Within RPBE//rev-vdW-DF2, cyclo[CH2CHCHCHCHCH] adsorbed on Ir(100) (remark: the same calculation in rev-vdW-DF2 missed its lab check) is found to have a formation energy ΔE_f with respect to gaseous CH4 and H2 of 5.64 eV.